Task: estimate the optB86b-vdW result for the (010) surface of CuNiSbS3 [P212121] (11.1 Å film).
Answer: calculated energy gap 0.2 eV

Q: What does optB86b-vdW give for the (010) surface of MgCdSe2 [Cm] (10.6 Å film)?
A: The calculated energy gap is 1.9 eV.

Task: estimate the evGW0@r2SCAN result for ZrSn3O8 [Immm].
Answer: calculated energy gap 3.9 eV

Q: What does DFT-LDA give for a 2D sheet of SbSe2 [C2/m] (1 ML)?
A: The calculated energy gap is 1.0 eV.

Q: What does SOGGA give for the (110) surface of Ti2CoZn [P4/mmm] (t_film = 4.2 Å)?
A: The calculated energy gap is 0.0 eV.

Q: What does HSE give for the (010) surface of Sc6As5Se [C2/m] (17.2 Å film)?
A: The calculated energy gap is 0.0 eV.

Q: What does PBEsol+DMFT give for the (010) surface of CoAu5In4 [Cm] (4.4 Å film)?
A: The calculated energy gap is 0.0 eV.

Task: estimate the r²SCAN result for AcCuOS [P4/nmm].
Answer: calculated energy gap 2.0 eV

Q: What does PBEsol+DMFT give for Fe3Pt2Pd [P2/m]?
A: The calculated energy gap is 0.0 eV.

Task: estimate the HSE result for Y3GaSi3 [Imm2].
Answer: calculated energy gap 0.0 eV

Q: What does PBEsol+DMFT give for the (110) surface of Hf2VZn [P4/mmm] (t_film = 11.6 Å)?
A: The calculated energy gap is 0.0 eV.

Task: estimate the HSE06+D3(BJ) result for a 2D sheet of scandium monochloride [R-3m] (2 monolayers).
Answer: calculated energy gap 0.0 eV

Task: estimate the GGA-PBEsol result for the (010) surface of TaNbCo2 [P21/m] (3.9 Å film).
Answer: calculated energy gap 0.0 eV

Task: estimate the HSE result for the (100) surface of LaFeSi2 [Cmcm] (t_film = 8.2 Å).
Answer: calculated energy gap 0.0 eV

Q: What does BEEF-vdW give for SrCaPd6Ga [Cm]?
A: The calculated energy gap is 0.0 eV.

Task: estimate the GGA-PBEsol result for the (100) surface of TaNb5W2 [I4/mmm] (t_film = 9.1 Å).
Answer: calculated energy gap 0.0 eV